Computed values

crystal & case & theory & remark & result \\
\hline
non-crystalline HfAl2O5 & reaction Hf-O + H2 → Hf-H + H-O of one molecule with one Hf-O bond, at one 2.07 Å bond picked for a low product, with the attacked Hf bonded to 7 O, and the leaving O to 2 Al and 1 Hf at angles of 103° and 104° to the bond, in the product & r2SCAN+rVV10 & a learned potential made the glass; other bonds change too; the attacked bond doesn't fully break & Bader charge of the attacked Hf 2.55 e; Bader charge of the leaving O -1.42 e; Bader charge of the molecule's attacking H -0.62 e; Bader charge of the transferred H 0.65 e \\
amorphous HfSiO4 & reaction Hf-O + HBr → Hf-Br + H-O of one molecule with one Hf-O bond, at one 2.17 Å bond picked as typical, with the attacked Hf bonded to 6 O, and the leaving O to 3 Hf at angles of 104° and 121° to the bond, in the product & r2SCAN+rVV10 & a learned potential made the glass; other bonds change too; the molecule falls apart with no barrier & Bader charge of the attacked Hf 2.64 e; Bader charge of the leaving O -1.35 e; Bader charge of the molecule's Br -0.62 e; Bader charge of the transferred H 0.59 e \\
non-crystalline La2Hf2O7 & reaction Hf-O + NH3 → Hf-NH2 + H-O of one molecule with one Hf-O bond, at one 1.99 Å bond picked for a low product, with the attacked Hf bonded to 5 O, and the leaving O to 2 Hf and 2 La at angles of 95°, 124° and 127° to the bond, in the product & r2SCAN+rVV10 & a learned potential made the glass; other bonds change too; the attacked bond doesn't fully break & Bader charge of the attacked Hf 2.57 e; Bader charge of the leaving O -1.38 e; Bader charge of the molecule's N -1.44 e; Bader charge of the transferred H 0.62 e \\
non-crystalline Hf2Si2O5N2 & reaction Hf-O + HBr → Hf-Br + H-O of one molecule with one Hf-O bond, at one 2.02 Å bond picked for a low transition state, with the attacked Hf bonded to 3 O and 2 N, and the leaving O to 1 Si and 1 Hf at an angle of 104° to the bond, in the product & r2SCAN+rVV10 & a learned potential made the glass; the attacked bond doesn't fully break & Bader charge of the attacked Hf 2.51 e; Bader charge of the leaving O -1.49 e; Bader charge of the molecule's Br -0.66 e; Bader charge of the transferred H 0.66 e \\